Computed values

At the HSE06 ΔSCF on r2SCAN+rVV10 geometries level, a surface O atom (bonded to H and Si, and to Al of the adsorbate; donating an H bond to O; 0.1 Å below the adsorbate-free surface's top heavy atom) beside intact adsorbed AlCl3 on OH-terminated α-cristobalite SiO<sub>2</sub>(101) bearing 4.9 single Si–OH groups per square nanometer (surface concentration Γ = 0.61 nm⁻²) (remark: its lab check passed, but had no case like this) shows an O 1s BE (vs. E<sub>vac</sub> of the adsorbate-free surface, one-point calibration to experiment) of 540.01 eV and an O 1s core-level shift with respect to the substrate line of 2.06 eV.